According to PBEsol + Boltzmann transport with a constant mean free path, Hf3Ir5B2 in P4/mbm, no. 127 (r2SCAN-relaxed structure) (remark: the same calculation in r2SCAN missed its lab check; a component's sign depends on the scattering that is assumed; so anisotropic that a polycrystal's value can lie far from the mean; numerically unsure, as it hardly conducts in one direction) has an ordinary low-field Hall coefficient R_H for B ∥ a at 295 K (negative for electrons) of -3.89 ×10⁻¹⁰ m³/C, a 295 K low-field ordinary Hall coefficient (B along c, electrons negative, holes positive) of -102 ×10⁻¹⁰ m³/C and a 295 K ordinary Hall coeff. (low field, avg. over directions, − for electrons, + for holes) of -36.7 ×10⁻¹⁰ m³/C.

According to optB88-vdW//rev-vdW-DF2, cleavage of hydrogen from surface-bound Si2H6, with SiH3SiH2 and H both staying adsorbed, on tetragonal WSi2(112) terminated by silicon (remark: the same calculation in rev-vdW-DF2 missed its lab check) has an activation energy (E_a) relative to the adsorbed reactant state of 0.38 eV and a transition-state level on the energy profile, with the gas-phase reactant as zero of -0.09 eV.

According to r²SCAN+rVV10//rev-vdW-DF2, the reaction Ru(EtCp)(dmpd)* + H* → Ru(EtCp)* + Hdmpd* on Ru(10-11) (Hdmpd: 2,4-dimethyl-1,3-pentadiene, dmpd: 2,4-dimethylpentadienyl) (remark: the same calculation in rev-vdW-DF2 missed its lab check; the path may rise further; only an estimate, as no saddle converged) has an E_act vs. separately adsorbed reactants of 0.85 eV.

According to HSE06-D3(BJ)//r²SCAN+rVV10, the reaction Ti(OCH3)4* + 4 H* (on O) → Ti vacancy holding 4 H + Ti(OCH3)4(g) at a top Ti atom (originally bonded to 5 O) on clean anatase TiO2(101) (1.55 nm² surface cell) (remark: not checked against measurements; a state may be metastable) has an energy change on desorption of the etch product of 2.77 eV.

At the ωB97X-D3(BJ) level, the oxidative addition reaction RhCl3 + SiH4 → RhH(SiH3)Cl3 in the gas phase (remark: a ground state's spin is unsure; a species has a lower, rearranged form; the bond is only partly broken in the product) shows a reaction entropy change ΔS at 298 K and a pressure of 1 bar of -141.8 J/(mol K) and a vibrational zero-point term in Δ_rH of 7.2 kJ mol⁻¹.

At the RPBE//r²SCAN+rVV10 level, the etch step *InF4 + *O + HF(g) + HF(g) → *InF4-F + *O-H + HF(g) (HF splitting its H-F bond over InF4 and O, with a second HF as the proton's relay) on fluorinated bixbyite In2O3(111), with 10.1 F per nm² (1.78 nm² cell) (remark: not checked against measurements; a barrierless path may exist; a higher saddle may lie on the way; other bonds change too; the saddle covers only a later part of the step; the saddle may be that of another motion; the surface has many forms, and lower ones may exist) shows an E(TS) − E(adsorbed state) of 0.40 eV and an overall barrier height with desorption, max(E_j − E_i) for state j after state i of 0.54 eV.

At the DFT-r2SCAN level, Sb substituting for the Si atom at a dangling-bond site (three Si back bonds) near the HfO2/Si(001) interface (interface 2 (lower Si(001) face in contact with HfO2), 0.7 Å into the Si) (remark: one site in one model; not checked against measurements) shows a passivation reaction energy (negative if exothermic) exchanging atoms with rhombohedral Sb and Si (Fermi level at mid-gap of Si) of -0.78 eV.

At the DFT-r2SCAN level, Sn on Ga's site next to a vacancy of Ga in InGaZnO4 in P2/m (Ga and Zn ordered in rows, charge -2, atom: O with 2 Zn at 1.91 Å and 1 Sn at 1.98 Å, 2.0 Å from the defect) shows an O Bader charge q (ground state) of -1.25 e and a change in O Bader charge relative to the perfect crystal of 0.05 e.